- Sb3Cd/a-ZrO2: r²SCAN (remark: a learned potential made the glass; this method failed a lab check: effective work function on HfO₂) effective work function (EWF) 4.347 eV
- crystalline AuIr/a-HfO2: r²SCAN (remark: a learned potential made the glass; this method failed its lab check) effective work function (EWF) 5.006 eV
- CdCu/a-HfO2: r²SCAN (remark: a learned potential made the glass; this method failed a lab check: effective work function on HfO₂) effective work function (EWF) 3.870 eV
- crystalline NbYN2/a-Al2O3: r²SCAN (remark: a learned potential made the glass; this method failed its lab check) effective work function (EWF) 3.124 eV
- crystalline V3AlN4/a-ZrO2, with 4.5 interfacial O atoms per nm²: r²SCAN (remark: a learned potential made the glass; this method failed its lab check) effective work function (EWF) 4.800 eV
- CuW/a-SiO2: r²SCAN (remark: a learned potential made the glass) effective work function (EWF) 4.079 eV, work function Φ of the detached electrode 4.209 eV, work per unit area to separate the interface without relaxation 0.893 J/m2
- Ga3Ta/a-HfSiO4: r²SCAN (remark: a learned potential made the glass; this method failed a lab check: effective work function on HfO₂) effective work function (EWF) 4.206 eV
- crystalline Ti3Ir/a-HfO2, with 2 interfacial O atoms per nm²: r²SCAN (remark: a learned potential made the glass; this method failed its lab check) effective work function (EWF) 3.632 eV